* thermal ALD of CuAl2 on Al/Cu-terminated θ-CuAl2(101) from Cu(dmap)2, then AlH3(N(CH3)3), doses: 10 Pa for 2 s then 100 Pa for 10 s, with 5 s purges, dmap: 1-dimethylamino-2-propoxide: a mean-field microkinetic model on r²SCAN+rVV10//rev-vdW-DF2 (worse than guessing on published processes) (remark: this model missed its lab check; the precursor already loosens a ligand as it lands; the model has no sink for the precursor's carbon, so any that stays limits growth; some by-products' volatility is assumed; saturation is unsure, as dense layers rebuild the surface; the cycles deposit an excess of the co-reactant's metal, off the film's composition, with solid Al2O3 favoured; the co-reactant alone keeps depositing its own metal; not yet steady) net Al growth per cycle (300 °C) 3.1e+06 atoms/nm², net Cu growth per cycle (300 °C) 0.16 atoms/nm², net Al growth per cycle (400 °C) 1e+07 atoms/nm², net Cu growth per cycle (400 °C) 1.0 atoms/nm²